Computed values

Within PBE, a free-standing 2D crystal of CrAsS4 (remark: not the ground state) is found to have an electron affinity of 5.30 eV. Within PBE, CoAgAs4 (P21/c) is found to have an a of 6.041 angstrom, a lattice constant b of 5.995 angstrom, a cell parameter along the c axis of 5.988 angstrom, a crystal density of 7.144 g/cm³, a ⟨d_NN⟩ of 2.398 angstrom and a cell angle beta (conventional cell) of 90.28 °. HfN (P63/mmc) (at 15 GPa) was studied in PBE, where its lowest zone-center optical phonon frequency (negative if imaginary) equals 140.0 1/cm. Zn3SSeTe (P3m1) was studied in PBE, where its lowest zone-center optical phonon frequency (negative if imaginary) equals 39.21 1/cm. NbMoNi4Al2 (P4/mmm) (applied [001]–[100] shear of +3%) was studied in PET-OMat-S (machine-learned potential), where its energy relative to the unstrained structure equals 2.801 meV/atom and its tangential stress equals 2.288 GPa. Within rev-vdW-DF2, WMoSe4 (P-3m1) is found to have a ΔH_f of -0.62 eV/atom. Within PET-OMAD-S (machine-learned potential), Sr2Cu3O5 (Immm) (-2% isotropic strain within the (100) plane) is found to have an energy relative to the unstrained structure of 10.09 meV/atom and an average in-plane stress (σ_xx + σ_yy)/2 (tensile > 0) of -6.792 GPa. Within PBEsol, TaRhCo2 (P4/mmm) (+0.75% isotropic strain within the (100) plane) is found to have an electronic DOS in a window of about ±0.2 eV centered on the Fermi energy of 0.860 states/eV per atom, a mean carrier speed at the Fermi energy of 3.025 10⁵ m/s, an energy relative to the unstrained structure of 1.715 meV/atom and an average in-plane stress (σ_xx + σ_yy)/2 (tensile > 0) of 3.050 GPa.